Relaxed structures from a DFT study of these cases:
- a regular Ge-Ge bond with added 2 F near the interface of nitrided GeO2 on Ge(001)
- a regular Ge-Ge bond near the interface of nitrided GeO2 on Ge(001)

They can include metastable forms and reference structures, such as a clean host or a free molecule. Learned potentials proposed many of the starting structures, and made any amorphous part.

A periodic cell (F2Ge125H4N8O56, charge +2), relaxed in r2SCAN:
195
Lattice="11.3532 0 0 0 11.3532 0 0.4159 -0.037 28.0251" pbc="T T T"
O 11.146 6.312 0.01
O 5.81 0.134 0.194
O 5.692 5.443 0.192
Ge 10.188 4.675 0.549
Ge 6.969 6.552 0.743
Ge 1.199 0.892 0.824
F 0.508 4.087 0.795
Ge 4.626 10.114 0.791
Ge 4.455 4.392 0.94
Ge 1.461 7.075 0.926
Ge 10.655 10.564 0.897
Ge 7.175 1.324 1.124
F 9.923 2.932 1.627
Ge 5.903 8.432 2.061
Ge 0.143 8.662 2.208
Ge 2.993 11.286 2.233
Ge 2.891 5.618 2.316
Ge 8.651 5.633 2.282
Ge 8.831 11.321 2.338
Ge 5.736 2.813 2.365
Ge 0.253 2.454 2.473
Ge 4.421 7.084 3.603
Ge 10.106 7.131 3.615
Ge 7.314 9.815 3.586
Ge 4.348 1.352 3.732
Ge 1.546 4.148 3.728
Ge 7.316 4.141 3.721
Ge 1.659 9.841 3.735
Ge 10.1 1.264 3.958
Ge 5.857 5.642 5.042
Ge 5.861 11.253 5.034
Ge 0.138 5.642 5.065
Ge 3.065 8.436 5.134
Ge 8.678 8.458 5.11
Ge 2.963 2.762 5.178
Ge 8.689 2.776 5.221
Ge 0.232 11.197 5.223
Ge 7.244 1.314 6.532
Ge 4.439 4.214 6.502
Ge 1.605 7.006 6.509
Ge 7.245 7.05 6.518
Ge 4.459 9.882 6.531
Ge 1.572 1.347 6.611
Ge 10.102 4.251 6.558
Ge 10.115 9.822 6.585
Ge 5.835 2.772 7.919
Ge 8.673 5.658 7.946
Ge 0.153 2.805 7.981
Ge 3.022 5.612 7.951
Ge 0.196 8.407 7.955
Ge 5.847 8.463 7.967
Ge 3.032 11.284 7.961
Ge 8.695 11.291 7.96
Ge 7.247 4.221 9.321
Ge 4.427 1.367 9.358
Ge 10.081 1.388 9.406
Ge 1.602 4.2 9.385
Ge 4.42 7.044 9.4
Ge 10.113 7.041 9.378
Ge 1.616 9.84 9.364
Ge 7.281 9.882 9.374
Ge 0.189 11.267 10.75
Ge 3.017 2.766 10.785
Ge 8.64 2.859 10.78
Ge 0.188 5.643 10.782
Ge 5.858 5.612 10.788
Ge 3.013 8.461 10.849
Ge 8.701 8.468 10.779
Ge 5.855 11.317 10.759
Ge 1.617 1.304 12.174
Ge 7.191 1.451 12.172
Ge 4.433 4.186 12.201
Ge 10.071 4.296 12.187
Ge 7.291 7.051 12.197
Ge 4.487 9.905 12.222
Ge 10.125 9.87 12.193
Ge 1.574 7.029 12.267
Ge 11.474 2.762 13.43
Ge 8.671 0.038 13.451
Ge 3.038 5.573 13.625
Ge 5.909 8.466 13.629
Ge 5.772 2.788 13.715
Ge 8.707 5.742 13.702
Ge 11.476 8.436 13.695
Ge 3.086 11.31 13.659
Ge 10.043 1.44 14.875
Ge 1.511 4.079 14.869
Ge 7.343 10.019 14.925
Ge 7.285 4.232 15.009
Ge 4.468 7.036 15.017
Ge 1.638 9.869 14.999
Ge 4.381 1.362 15.259
Ge 9.992 7.202 15.314
Ge 11.566 0.082 16.162
Ge 0.335 5.682 16.253
Ge 8.729 2.856 16.356
Ge 6.036 5.789 16.42
Ge 2.755 8.121 16.359
Ge 2.521 2.541 16.515
Ge 9.046 9.275 16.523
Ge 5.968 11.271 16.518
O 1.718 6.719 16.562
O 7.248 7.016 16.933
N 1.224 1.322 17.199
H 9.667 3.694 17.216
N 10.448 10.327 17.196
O 4.913 10.206 17.483
Ge 7.234 1.596 17.79
O 11.524 4.769 17.799
N 2.96 3.625 18.002
O 5.404 5.257 17.987
O 5.692 2.459 18.074
O 3.147 8.239 18.073
N 8.051 9.419 18.117
Ge 7.302 7.803 18.517
Ge 4.694 3.784 18.602
Ge 4.515 9.048 18.738
Ge 1.56 4.463 18.849
O 11.194 7.884 18.821
Ge 11.098 9.632 18.786
O 1.373 10.263 18.837
Ge 1.53 0.662 18.86
O 5.712 7.873 19.192
O 3.175 1 19.332
N 8.195 1.155 19.348
Ge 8.432 10.641 19.494
O 1.888 6.01 19.591
O 8.357 6.93 19.567
O 8.514 4.075 19.846
O 0.375 0.986 20.129
Ge 0.476 6.893 20.124
O 10.027 10.18 20.074
O 0.999 3.618 20.265
O 4.119 9.733 20.287
O 4.809 3.819 20.353
Ge 3.897 0.046 20.613
Ge 8.446 2.485 20.648
Ge 8.854 5.637 20.588
O 7.209 10.128 20.625
O 10.569 5.889 20.841
O 5.395 0.896 20.864
Ge 11.618 2.36 21.185
Ge 5.388 2.56 21.424
O 1.14 7.941 21.356
O 9.92 2.454 21.623
O 7.098 2.719 21.805
O 2.897 0.127 22.036
O 7.987 5.765 22.13
Ge 7.299 10.099 22.357
O 1.205 2.283 22.681
O 4.21 2.631 22.748
O 8.201 8.608 22.656
O 8.382 0.043 22.936
O 5.642 7.484 22.881
Ge 2.791 1.6 22.972
Ge 7.365 7.136 23.015
Ge 1.502 7.535 22.993
H 5.935 10.199 22.992
O 1.622 5.772 23.262
O 3.005 8.249 23.543
O 11.511 8.305 23.842
Ge 4.456 7.473 24.159
O 2.976 1.013 24.617
H 7.624 3.987 24.572
O 4.169 5.797 24.595
Ge 8.649 0.143 24.656
Ge 2.517 5.246 24.699
O 7.489 6.854 24.731
O 0.491 11.038 25.035
Ge 11.07 9.469 25.058
O 9.468 1.603 25.185
O 2.598 3.563 25.173
O 9.399 9.985 25.153
O 6.999 0.096 25.347
O 10.232 6.064 25.354
N 8.032 4.171 25.482
O 4.899 8.349 25.629
Ge 8.509 5.889 25.725
Ge 2.014 0.11 25.758
O 1.742 6.253 25.913
O 4.941 1.856 26.195
O 2.583 9.887 26.226
Ge 8.92 2.852 26.315
Ge 11.489 6.772 26.298
Ge 3.352 2.623 26.491
O 11.346 8.498 26.508
Ge 6.399 1.076 26.644
Ge 3.902 8.979 26.932
N 2.146 1.34 27.11
O 10.232 3.713 27.12
O 8.444 6.593 27.338
N 7.762 1.992 27.449
H 10.43 10.303 27.566
O 3.731 3.801 27.724
O 3.127 7.682 27.875

A periodic cell (F2Ge125H4N8O56, charge +1, net moment 1 μB), relaxed in r2SCAN:
195
Lattice="11.3532 0 0 0 11.3532 0 0.4159 -0.037 28.0251" pbc="T T T"
O 5.543 5.59 0.151
O 9.076 2.596 0.266
O 11.288 6.299 0.26
Ge 6.877 6.647 0.724
Ge 4.429 10.019 0.685
Ge 1.239 0.984 0.828
Ge 10.111 3.998 0.822
Ge 4.375 4.481 0.925
Ge 10.691 10.672 0.922
Ge 1.41 7.08 1.006
Ge 7.24 1.435 1.173
F 5.965 0.08 1.451
Ge 5.899 8.531 2.038
Ge 8.654 5.605 2.103
Ge 0.33 2.807 2.228
Ge 0.183 8.767 2.227
Ge 2.997 11.32 2.214
Ge 8.883 0.107 2.349
Ge 5.785 2.986 2.331
Ge 2.91 5.731 2.384
Ge 10.084 7.151 3.494
Ge 7.363 9.902 3.544
Ge 4.399 1.432 3.634
Ge 4.449 7.214 3.604
Ge 1.617 4.224 3.742
Ge 7.291 4.326 3.708
Ge 1.64 9.985 3.748
Ge 10.181 1.566 3.762
Ge 0.138 5.717 5.007
Ge 8.71 8.509 5.041
Ge 5.894 11.336 4.975
Ge 0.216 0.075 5.129
Ge 3.033 2.814 5.142
Ge 8.695 2.913 5.145
Ge 5.857 5.78 5.063
Ge 3.058 8.555 5.118
Ge 7.278 1.406 6.458
Ge 4.459 4.299 6.474
Ge 10.114 4.34 6.519
Ge 1.605 7.093 6.456
Ge 7.28 7.155 6.504
Ge 4.489 9.979 6.491
Ge 10.135 9.954 6.467
Ge 1.607 1.448 6.579
Ge 3.052 0.009 7.931
Ge 8.71 0.015 7.904
Ge 0.172 2.894 7.948
Ge 5.871 2.852 7.879
Ge 3.024 5.691 7.915
Ge 8.692 5.74 7.926
Ge 0.205 8.528 7.883
Ge 5.87 8.557 7.946
Ge 4.456 1.443 9.315
Ge 7.274 4.288 9.293
Ge 10.131 7.144 9.321
Ge 1.638 9.913 9.323
Ge 7.305 9.969 9.343
Ge 10.104 1.452 9.357
Ge 1.614 4.281 9.355
Ge 4.439 7.115 9.356
Ge 5.872 0.036 10.741
Ge 0.189 5.725 10.744
Ge 0.207 11.332 10.723
Ge 3.036 2.832 10.753
Ge 8.661 2.911 10.759
Ge 5.872 5.672 10.763
Ge 3.029 8.522 10.819
Ge 8.719 8.541 10.76
Ge 1.64 1.365 12.144
Ge 7.212 1.506 12.156
Ge 4.461 4.226 12.173
Ge 10.087 4.357 12.155
Ge 1.583 7.085 12.224
Ge 7.309 7.104 12.166
Ge 10.153 9.929 12.172
Ge 4.508 9.957 12.19
Ge 11.494 2.819 13.422
Ge 8.692 0.08 13.45
Ge 3.106 0.008 13.64
Ge 3.032 5.608 13.579
Ge 5.918 8.504 13.616
Ge 5.794 2.829 13.717
Ge 8.71 5.777 13.689
Ge 11.501 8.481 13.688
Ge 10.063 1.488 14.866
Ge 1.546 4.117 14.862
Ge 7.361 10.048 14.909
Ge 7.31 4.256 15.017
Ge 4.458 7.044 14.96
Ge 1.677 9.908 14.981
Ge 4.405 1.387 15.255
Ge 10.007 7.227 15.283
Ge 0.241 0.113 16.151
Ge 0.352 5.71 16.257
Ge 8.742 2.866 16.383
Ge 6.004 5.803 16.396
Ge 2.793 8.148 16.356
Ge 2.548 2.576 16.532
Ge 9.073 9.303 16.519
Ge 5.988 11.273 16.526
O 1.68 6.812 16.551
O 7.105 7.16 16.809
N 1.257 1.342 17.19
H 9.681 3.712 17.234
N 10.493 10.331 17.169
O 4.979 10.133 17.45
Ge 7.258 1.575 17.822
O 11.561 4.772 17.78
O 5.727 2.484 18.035
N 2.981 3.638 18.036
O 5.416 5.269 17.982
O 3.247 8.164 18.057
N 8.11 9.398 18.126
Ge 7.336 7.778 18.454
Ge 4.729 3.786 18.625
Ge 4.588 9.003 18.743
Ge 1.599 0.641 18.834
O 11.218 7.878 18.816
Ge 11.15 9.623 18.761
O 1.432 10.242 18.752
Ge 1.562 4.466 18.88
O 8.436 6.665 19.176
O 5.802 7.861 19.246
O 3.262 0.946 19.252
N 8.201 1.091 19.371
Ge 8.476 10.591 19.535
O 1.858 6.011 19.635
O 8.56 3.964 19.817
O 0.472 0.94 20.125
O 10.105 10.186 20.055
O 0.928 3.601 20.245
Ge 0.435 6.892 20.163
O 4.162 9.705 20.266
O 4.864 3.777 20.371
Ge 8.811 5.584 20.473
Ge 3.948 0.021 20.584
Ge 8.48 2.415 20.678
O 7.347 9.971 20.695
O 5.449 0.862 20.825
O 10.498 5.891 20.828
Ge 11.66 2.301 21.194
O 1.03 7.939 21.413
Ge 5.43 2.507 21.454
O 9.961 2.345 21.628
O 7.139 2.651 21.827
O 7.765 5.781 21.858
O 2.897 0.098 21.957
Ge 7.4 9.982 22.444
O 1.257 2.245 22.675
O 4.233 2.539 22.751
O 8.181 8.446 22.85
O 5.576 7.415 22.948
Ge 2.817 1.504 22.999
Ge 7.275 6.973 23.041
H 6.004 10.146 22.98
O 8.548 11.247 22.954
Ge 1.361 7.508 23.068
O 1.467 5.725 23.209
O 2.909 8.175 23.545
O 11.392 8.329 23.886
Ge 4.336 7.363 24.18
O 4.006 5.674 24.522
O 2.996 0.805 24.586
O 7.415 6.266 24.613
Ge 8.601 0.125 24.701
Ge 2.342 5.153 24.65
O 6.855 0.19 25.013
O 2.468 3.475 25.143
Ge 10.986 9.403 25.204
O 0.434 10.974 25.157
O 9.381 1.591 25.325
O 9.32 9.982 25.312
O 10.142 5.975 25.613
O 4.773 8.186 25.665
Ge 2.017 -0.005 25.801
O 1.582 6.181 25.826
Ge 8.437 5.832 25.937
O 4.98 2.2 26.003
H 6.987 4.008 26.155
N 7.988 4.12 26.301
O 2.456 9.734 26.277
Ge 6.034 0.846 26.42
Ge 3.331 2.642 26.472
Ge 11.446 6.64 26.561
O 11.233 8.387 26.622
Ge 8.686 2.503 26.675
Ge 3.736 8.739 26.988
N 2.196 1.296 27.086
F 11.118 4.063 27.174
O 8.109 6.992 27.228
O 5.085 10.998 27.214
N 7.423 1.425 27.396
H 10.485 10.405 27.584
O 2.93 7.337 27.701
O 3.595 3.774 27.804

A periodic cell (F2Ge125H4N8O56), relaxed in r2SCAN:
195
Lattice="11.3532 0 0 0 11.3532 0 0.4159 -0.037 28.0251" pbc="T T T"
O 5.508 5.537 0.214
O 11.343 6.351 0.405
Ge 10.244 4.025 0.712
Ge 6.828 6.642 0.717
Ge 4.391 10.002 0.759
Ge 1.227 0.983 0.884
Ge 4.363 4.424 0.998
Ge 10.728 10.645 0.964
Ge 1.489 7.1 1.103
Ge 7.215 1.419 1.168
F 6.004 0.061 1.465
Ge 8.706 5.608 2.013
Ge 5.884 8.512 2.073
Ge 8.901 0.112 2.34
Ge 0.265 2.784 2.279
Ge 0.229 8.774 2.301
Ge 2.992 11.338 2.266
Ge 5.799 2.966 2.375
Ge 2.93 5.696 2.453
Ge 10.095 7.136 3.499
Ge 7.368 9.904 3.55
Ge 4.413 1.422 3.686
Ge 7.341 4.346 3.678
Ge 4.461 7.192 3.658
Ge 10.173 1.534 3.816
Ge 1.593 4.191 3.773
Ge 1.665 9.998 3.819
Ge 0.136 5.704 5.026
Ge 8.722 8.505 5.039
Ge 5.905 11.321 5.004
Ge 5.895 5.763 5.072
Ge 0.219 0.065 5.179
Ge 3.034 2.811 5.17
Ge 8.693 2.915 5.154
Ge 3.072 8.541 5.158
Ge 7.282 1.406 6.48
Ge 4.479 4.291 6.49
Ge 10.117 4.33 6.542
Ge 1.606 7.078 6.481
Ge 7.296 7.152 6.519
Ge 10.139 9.935 6.498
Ge 4.502 9.967 6.526
Ge 1.614 1.444 6.615
Ge 8.716 0.01 7.915
Ge 5.873 2.842 7.896
Ge 3.036 5.682 7.924
Ge 8.7 5.734 7.938
Ge 0.21 8.512 7.904
Ge 3.058 0 7.95
Ge 0.177 2.89 7.969
Ge 5.883 8.544 7.963
Ge 4.459 1.433 9.337
Ge 7.28 4.283 9.307
Ge 10.138 7.13 9.344
Ge 1.643 9.902 9.343
Ge 10.111 1.442 9.377
Ge 1.624 4.274 9.374
Ge 4.446 7.105 9.375
Ge 7.314 9.962 9.361
Ge 5.877 0.025 10.746
Ge 0.213 11.32 10.732
Ge 3.039 2.821 10.764
Ge 8.667 2.906 10.761
Ge 0.199 5.716 10.755
Ge 5.877 5.661 10.768
Ge 3.035 8.512 10.829
Ge 8.725 8.532 10.766
Ge 1.642 1.353 12.159
Ge 7.218 1.498 12.16
Ge 4.459 4.222 12.184
Ge 10.096 4.345 12.167
Ge 1.587 7.078 12.24
Ge 7.312 7.098 12.175
Ge 4.514 9.95 12.205
Ge 10.157 9.919 12.185
Ge 8.692 0.077 13.441
Ge 11.495 2.805 13.424
Ge 3.109 -0.004 13.645
Ge 3.034 5.598 13.58
Ge 5.923 8.494 13.618
Ge 5.795 2.819 13.708
Ge 8.717 5.772 13.684
Ge 11.505 8.473 13.689
Ge 10.066 1.47 14.87
Ge 1.543 4.107 14.868
Ge 7.375 10.038 14.909
Ge 7.308 4.252 15.007
Ge 4.457 7.036 14.967
Ge 1.679 9.897 14.995
Ge 4.409 1.38 15.259
Ge 10.019 7.211 15.29
Ge 0.24 0.097 16.148
Ge 0.361 5.702 16.253
Ge 8.746 2.872 16.363
Ge 5.996 5.782 16.386
Ge 2.795 8.133 16.352
Ge 2.548 2.561 16.523
Ge 9.087 9.275 16.494
Ge 6.001 11.273 16.511
O 1.699 6.785 16.588
O 7.107 7.131 16.802
N 1.251 1.333 17.192
H 9.682 3.715 17.219
N 10.49 10.319 17.175
O 4.995 10.167 17.485
Ge 7.26 1.589 17.796
O 11.551 4.769 17.784
N 2.971 3.617 18.038
O 5.414 5.248 17.981
O 5.722 2.463 18.084
O 3.261 8.175 18.052
N 8.115 9.376 18.095
Ge 7.346 7.76 18.438
Ge 4.714 3.775 18.63
Ge 4.607 9.002 18.74
Ge 1.59 0.633 18.831
Ge 11.138 9.616 18.768
O 1.422 10.234 18.776
Ge 1.553 4.449 18.874
O 11.238 7.874 18.855
O 8.46 6.655 19.158
O 5.814 7.848 19.239
O 3.247 0.939 19.275
N 8.215 1.102 19.336
Ge 8.461 10.598 19.479
O 1.875 5.984 19.639
O 8.598 3.955 19.8
O 0.459 0.931 20.122
O 10.068 10.172 20.052
O 0.898 3.6 20.246
Ge 0.473 6.884 20.187
O 4.163 9.683 20.272
O 4.81 3.765 20.383
Ge 8.841 5.574 20.452
Ge 3.933 -0.002 20.59
O 7.236 10.047 20.579
Ge 8.472 2.408 20.66
O 5.427 0.846 20.853
O 10.514 5.911 20.856
Ge 11.642 2.291 21.189
O 1.123 7.898 21.441
Ge 5.401 2.498 21.453
O 9.944 2.326 21.63
O 7.116 2.669 21.791
O 7.761 5.761 21.814
O 2.888 0.06 21.972
Ge 7.298 9.988 22.319
O 8.185 8.492 22.593
O 1.242 2.221 22.671
O 4.214 2.508 22.77
H 5.909 10.032 22.9
O 8.383 11.287 22.871
Ge 2.795 1.468 23.008
Ge 7.488 6.973 23.044
Ge 1.462 7.472 23.095
O 1.583 5.687 23.228
O 5.77 7.207 23.266
O 3.041 8.103 23.547
O 11.487 8.322 23.881
Ge 4.401 7.309 24.335
O 8.394 6.495 24.438
Ge 8.505 0.104 24.619
O 2.921 0.765 24.6
Ge 2.333 5.131 24.743
O 4.004 5.656 24.764
O 6.779 0.108 25.035
O 9.245 1.597 25.202
O 2.442 3.452 25.209
Ge 10.924 9.351 25.174
O 9.266 9.953 25.157
O 11.72 10.926 25.25
O 1.437 6.231 25.759
O 4.798 8.211 25.775
Ge 1.972 11.308 25.84
H 6.769 3.978 25.949
O 4.935 2.142 26.016
Ge 8.404 5.778 26.004
N 7.771 4.093 26.066
O 2.414 9.679 26.286
O 10.084 5.49 26.43
Ge 6.005 0.804 26.45
Ge 3.3 2.6 26.532
Ge 8.581 2.545 26.552
O 10.959 8.269 26.572
Ge 11.414 6.584 26.719
N 2.192 1.238 27.13
O 7.799 7.008 27.104
Ge 3.7 8.736 27.061
O 5.074 10.966 27.278
N 7.414 1.433 27.386
F 0.532 3.932 27.454
H 10.568 10.31 27.62
O 2.887 7.298 27.684
O 3.6 3.711 27.866
O 9.609 2.731 27.98

A periodic cell (F2Ge125H4N8O56), relaxed in r2SCAN:
195
Lattice="11.3532 0 0 0 11.3532 0 0.4159 -0.037 28.0251" pbc="T T T"
F 1.925 3.639 0.108
O 0.103 6.179 0.21
O 5.889 5.573 0.305
O 5.818 11.329 0.272
Ge 1.125 0.879 0.818
Ge 4.634 4.432 0.831
Ge 4.603 10.063 0.849
Ge 7.109 6.719 0.87
Ge 10.001 3.959 0.973
Ge 1.513 7.039 1.023
Ge 10.637 10.515 0.954
Ge 7.16 1.329 1.161
F 8.617 2.789 1.537
Ge 0.283 2.692 2.241
Ge 5.913 8.47 2.162
Ge 2.958 11.293 2.217
Ge 3.002 5.584 2.256
Ge 8.713 5.628 2.307
Ge 0.199 8.653 2.268
Ge 5.726 2.838 2.395
Ge 8.801 11.311 2.35
Ge 4.434 7.079 3.622
Ge 10.143 7.125 3.633
Ge 4.327 1.363 3.716
Ge 1.637 4.149 3.676
Ge 7.274 4.217 3.747
Ge 7.332 9.839 3.651
Ge 10.116 1.456 3.766
Ge 1.653 9.905 3.765
Ge 0.2 5.637 5.032
Ge 5.862 11.291 5.038
Ge 0.193 -0.006 5.125
Ge 5.848 5.681 5.09
Ge 3.062 8.462 5.124
Ge 8.707 8.459 5.124
Ge 2.978 2.774 5.18
Ge 8.69 2.831 5.173
Ge 7.263 1.361 6.508
Ge 4.437 4.236 6.514
Ge 10.128 4.269 6.525
Ge 1.617 7.026 6.5
Ge 7.262 7.075 6.539
Ge 4.469 9.9 6.521
Ge 10.135 9.907 6.523
Ge 1.563 1.38 6.597
Ge 5.851 2.801 7.911
Ge 8.703 5.674 7.933
Ge 0.203 8.465 7.909
Ge 3.029 11.305 7.937
Ge 8.699 11.323 7.937
Ge 0.157 2.833 7.975
Ge 3.023 5.636 7.957
Ge 5.858 8.493 7.97
Ge 4.431 1.389 9.335
Ge 7.267 4.244 9.312
Ge 10.126 7.086 9.346
Ge 1.626 9.863 9.348
Ge 10.086 1.41 9.394
Ge 1.599 4.227 9.383
Ge 4.429 7.066 9.396
Ge 7.291 9.916 9.365
Ge 5.854 -0.01 10.746
Ge 0.194 11.286 10.734
Ge 3.023 2.787 10.771
Ge 8.645 2.876 10.775
Ge 5.872 5.633 10.778
Ge 0.188 5.681 10.768
Ge 3.019 8.482 10.841
Ge 8.707 8.492 10.765
Ge 1.622 1.323 12.159
Ge 7.191 1.469 12.164
Ge 4.443 4.201 12.188
Ge 10.072 4.322 12.174
Ge 7.298 7.073 12.188
Ge 4.493 9.926 12.213
Ge 10.136 9.886 12.179
Ge 1.579 7.05 12.259
Ge 8.676 0.05 13.432
Ge 11.478 2.783 13.416
Ge 3.046 5.59 13.609
Ge 5.916 8.487 13.624
Ge 3.085 11.328 13.649
Ge 5.774 2.802 13.712
Ge 8.704 5.756 13.697
Ge 11.478 8.45 13.69
Ge 10.044 1.45 14.856
Ge 1.517 4.1 14.853
Ge 7.356 10.039 14.919
Ge 7.287 4.242 15.011
Ge 4.475 7.047 15.008
Ge 1.644 9.881 14.992
Ge 4.375 1.377 15.252
Ge 9.988 7.215 15.308
Ge 11.559 0.085 16.146
Ge 0.331 5.693 16.241
Ge 8.725 2.848 16.35
Ge 2.76 8.129 16.349
Ge 6.035 5.796 16.424
Ge 2.514 2.56 16.502
Ge 9.043 9.282 16.533
Ge 5.963 11.277 16.499
O 1.7 6.747 16.556
O 7.252 7.017 16.938
N 1.205 1.343 17.167
H 9.662 3.677 17.22
N 10.456 10.324 17.194
O 4.946 10.125 17.405
Ge 7.224 1.591 17.788
O 11.522 4.77 17.779
O 5.7 2.495 18.039
N 2.948 3.638 17.997
O 5.379 5.273 17.985
O 3.157 8.225 18.063
N 8.062 9.414 18.136
Ge 7.319 7.794 18.53
Ge 4.683 3.791 18.602
Ge 4.535 9.028 18.714
Ge 1.542 0.673 18.819
Ge 1.547 4.477 18.847
Ge 11.104 9.643 18.796
O 1.381 10.274 18.809
O 11.209 7.901 18.891
O 3.224 0.965 19.178
O 5.725 7.858 19.195
N 8.185 1.153 19.339
Ge 8.429 10.644 19.517
O 1.88 6.022 19.588
O 8.377 6.903 19.555
O 8.509 4.068 19.84
O 0.394 1.01 20.084
O 10.039 10.215 20.077
Ge 0.486 6.894 20.192
O 4.155 9.747 20.243
O 0.985 3.628 20.257
O 4.789 3.811 20.352
Ge 3.903 0.065 20.527
Ge 8.427 2.482 20.646
Ge 8.854 5.621 20.606
O 7.226 10.139 20.661
O 5.39 0.911 20.81
O 10.571 5.859 20.845
Ge 11.613 2.358 21.174
Ge 5.366 2.552 21.434
O 1.145 7.868 21.471
O 9.911 2.423 21.596
O 2.797 0.173 21.849
O 7.078 2.706 21.791
O 7.997 5.717 22.139
Ge 7.317 10.029 22.4
O 8.225 8.532 22.608
O 1.181 2.283 22.672
O 4.175 2.575 22.739
Ge 2.747 1.536 22.952
O 5.716 7.374 23.016
H 5.933 10.085 22.993
O 8.365 11.318 23.031
Ge 7.446 7.065 23.109
Ge 1.495 7.434 23.12
O 1.625 5.662 23.323
O 3.038 8.141 23.57
O 11.502 8.23 23.936
Ge 4.468 7.364 24.237
O 2.935 0.763 24.474
O 4.186 5.671 24.597
Ge 8.586 0.063 24.769
Ge 2.53 5.132 24.772
O 7.757 6.886 24.799
O 9.331 1.585 25.233
Ge 11.064 9.366 25.194
O 9.389 9.915 25.244
O 0.48 10.931 25.179
O 2.599 3.471 25.303
O 6.922 11.311 25.407
O 10.343 5.809 25.712
O 4.917 8.226 25.705
Ge 2.056 0.051 25.787
N 8.003 4.253 25.845
H 6.991 4.197 25.928
O 1.825 6.284 25.894
Ge 8.607 5.942 25.97
O 2.623 9.815 26.25
O 4.591 1.338 26.451
Ge 8.829 2.767 26.463
Ge 11.613 6.638 26.555
O 11.326 8.368 26.63
Ge 6.229 0.905 26.71
Ge 3.271 2.71 26.81
Ge 3.921 8.913 26.989
N 2.04 1.288 27.113
O 10.273 3.303 27.336
O 4.666 3.761 27.262
N 7.574 1.888 27.446
O 8.453 6.956 27.41
H 10.416 10.224 27.628
O 3.155 7.621 27.923
